Simulation summary

We ran ωB97X on chalcopyrite zinc tin nitride [I-42d, No. 122] (P = 2.5 GPa) and found that its calculated direct band gap is 5.993 eV.